First-principles data

When PF5 adsorbed on hydroxylated α-cristobalite SiO2(101) with 4.9 single Si–OH groups per nm² (associative (non-dissociative) adsorption at 0.61 nm⁻²) is calculated with r²SCAN+rVV10 (remark: this method missed its lab check; at best metastable, as a reacted form is lower in r2SCAN+rVV10), the adsorption energy, negative when adsorption is favourable is -0.60 eV.